First-principles data

With r²SCAN+rVV10, we obtain for indium-doped wurtzite Al₀.₇₅Sc₀.₂₅N (2.08% of cation sites) (fully relaxed Al₃₅Sc₁₂InN₄₈ supercell, one special quasi-random structure) an effective CN of N of 3.8 and a mean bond length of nitrogen atoms of 1.934 Å.
Calculations on (Zn, O)-codoped Al₀.₇₅Sc₀.₂₅N in the layered hexagonal structure (buckling fixed at zero, 4.17% cation and 4.17% anion substitution, respectively) (fully relaxed Al₃₄Sc₁₂Zn₂N₄₆O₂ supercell, one special quasi-random structure) with r²SCAN+rVV10 yield an effective CN of N of 4.5, a mean bond length of nitrogen atoms of 1.995 Å, an effective CN of O of 4.0 and a mean bond length of oxygen atoms of 2.027 Å.
Calculations on layered hexagonal (held flat) Al0.67Sc0.33N with Ga on 16.7% of the cation sites (clamped to the wurtzite phase's (0001) plane at 0% biaxial strain, one quasi-random Al24Sc16Ga8N48 cell) with r²SCAN+rVV10 yield an effective CN of N of 3.5 and a mean bond length of nitrogen atoms of 1.908 Å.
With r²SCAN+rVV10, we obtain for gallium- and yttrium-codoped wurtzite AlN, with 16.7% and 16.7% of cation sites occupied, respectively (fully relaxed Al₃₂Ga₈Y₈N₄₈ supercell, one special quasi-random structure) an effective CN of N of 3.7 and a mean bond length of nitrogen atoms of 1.935 Å.
With r²SCAN+rVV10, we obtain for polar orthorhombic (Pca21) Hf0.5Zr0.5O2 with N on 1.56% of the anion sites and F on 1.56% of the anion sites (fully relaxed Hf₁₆Zr₁₆O₆₂NF supercell, one special quasi-random structure) an effective CN of N of 3.9, a mean bond length of nitrogen atoms of 2.113 Å, an effective CN of F of 3.0 and a mean bond length of fluorine atoms of 2.252 Å.
Calculations on wurtzite Al₀.₆₇Sc₀.₃₃N:Be (12.5% of cation sites) with compensating N vacancies (4.17% of N sites) (fully relaxed Al₂₆Sc₁₆Be₆N₄₆ supercell, one special quasi-random structure) with r²SCAN+rVV10 yield an effective CN of N of 3.6 and a mean bond length of nitrogen atoms of 1.906 Å.
With r²SCAN+rVV10, we obtain for zinc blende GaN co-doped with 8.33% Zn and 8.33% Ti on the cation sites (fully relaxed Ga₄₀Zn₄Ti₄N₄₈ supercell, one special quasi-random structure) an effective CN of N of 4.0 and a mean bond length of nitrogen atoms of 1.948 Å.
With r²SCAN+rVV10, we obtain for calcium- and zirconium-codoped wurtzite AlN, with 16.7% and 16.7% of cation sites occupied, respectively ((0001) film, 0% biaxial strain, one Al₃₂Ca₈Zr₈N₄₈ SQS) an effective CN of N of 3.5 and a mean bond length of nitrogen atoms of 1.948 Å.
Calculations on (Zn, Nb)-codoped GaN in the rocksalt structure (8.33% and 4.17% of cation sites, respectively) (fully relaxed Ga₄₂Zn₄Nb₂N₄₈ supercell, one special quasi-random structure) with r²SCAN+rVV10 yield an effective CN of N of 5.9 and a mean bond length of nitrogen atoms of 2.111 Å.
Calculations on planar-constrained hexagonal h-GaN with 4.17% of the cations replaced by Ca and 4.17% by Ti (fully relaxed Ga₄₄Ca₂Ti₂N₄₈ supercell, one special quasi-random structure) with r²SCAN+rVV10 yield an effective CN of N of 3.6 and a mean bond length of nitrogen atoms of 1.957 Å.
Calculations on zinc blende AlN co-doped with 25% Ca and 25% Si on the cation sites (fully relaxed Al₂₄Ca₁₂Si₁₂N₄₈ supercell, one special quasi-random structure) with r²SCAN+rVV10 yield an effective CN of N of 3.0 and a mean bond length of nitrogen atoms of 1.859 Å.
Calculations on zinc blende GaN co-doped with 4.17% Ca and 4.17% Hf on the cation sites (fully relaxed Ga₄₄Ca₂Hf₂N₄₈ supercell, one special quasi-random structure) with r²SCAN+rVV10 yield an effective CN of N of 3.9 and a mean bond length of nitrogen atoms of 1.957 Å.
With r²SCAN+rVV10, we obtain for calcium- and hafnium-codoped wurtzite AlN, with 25% and 25% of cation sites occupied, respectively (fully relaxed Al₂₄Ca₁₂Hf₁₂N₄₈ supercell, one special quasi-random structure) an effective CN of N of 3.3 and a mean bond length of nitrogen atoms of 1.975 Å.
Calculations on wurtzite Al₀.₇₅Sc₀.₂₅N:Zn (6.25% of cation sites) with compensating N vacancies (2.08% of N sites) (fully relaxed Al₃₃Sc₁₂Zn₃N₄₇ supercell, one special quasi-random structure) with r²SCAN+rVV10 yield an effective CN of N of 3.8 and a mean bond length of nitrogen atoms of 1.931 Å.